Computed values

| crystal | space group | functional | remark | alloy formation enthalpy from the I4/mmm parent compounds Ta₄Ir₅ and Nb₄Ir₅ [meV atom⁻¹] |
|---|---|---|---|---|
| Ir₅NbTa₃ | Imm2 | TM | doubtful: it includes the strain energy of another functional's geometry | -0.350 |